(010) orthorhombic GeSiO₄ surface [No. 65], 9.2 Å thick film
functional: DFT (PBEsol)
E_surf: 1.2 J m⁻²

(111) cubic Mo₃Ni surface [No. 221], 6.6 Å thick film
functional: EAM (force field)
E_surf: 1.7 J m⁻²

Co2InSb [C2/m], (100) surface, 18.1 Å film
functional: DFT (PBEsol)
E_surf: 1.4 J m⁻²

GaAlAs2 [P3m1], (11-20) surface, 10.0 Å film
functional: DFT (PBEsol)
E_surf: 0.7 J m⁻²

(010) monoclinic Si₂GeN₄ surface [No. 11], 4.4 Å thick film
functional: DFT-LDA
E_surf: 3.0 J m⁻²

(112̄0) trigonal Ti₂Co₂NiSi₄ surface [No. 156], 5.6 Å thick film
functional: DFT (PBEsol)
E_surf: 2.0 J m⁻²

pyrite-type PtBi2 [Pa-3], (001) surface, 10.3 Å film
functional: PET-OMat-S (machine-learned potential)
E_surf: 0.3 J m⁻²

(100) orthorhombic AlGa₂N₃ surface [No. 44], 6.3 Å thick film
functional: DFT (PBEsol)
E_surf: 2.1 J m⁻²

(010) orthorhombic SrMgF₄ surface [No. 36], 7.4 Å thick film
functional: SevenNet-l3i5 (machine-learned potential)
E_surf: 0.4 J m⁻²

RuNiAl2 [P4/mmm], (110) surface, 10.5 Å film
functional: PET-OMat-S (machine-learned potential)
E_surf: 1.9 J m⁻²

(110) cubic OsRhAl₂ surface [No. 225], 4.2 Å thick film
functional: r2SCAN+SOC
remark: doubtful: it includes the strain energy of another functional's geometry
E_surf: 2.6 J m⁻²

(010) monoclinic ScCu₂InO₄ surface [No. 12], 4.9 Å thick film
functional: PBEsol+U
remark: doubtful: it includes the strain energy of another functional's geometry
E_surf: 1.2 J m⁻²

(112̄0) hexagonal ZrTiN₂ surface [No. 187], 4.6 Å thick film
functional: PET-OMat-S (machine-learned potential)
E_surf: 2.1 J m⁻²

Mg2AsI [P3m1], (11-20) surface, 8.2 Å film
functional: PET-OMat-S (machine-learned potential)
E_surf: 0.4 J m⁻²

(111) AuCu3-type YSn₃ surface, 8.0 Å thick film
functional: PET-MAD-S 1.6 (machine-learned potential)
E_surf: 0.5 J m⁻²

(112̄0) CuPt-ordered InGaP₂ surface, 6.0 Å thick film
functional: r2SCAN meta-GGA
remark: doubtful: it includes the strain energy of another functional's geometry
E_surf: 0.8 J m⁻²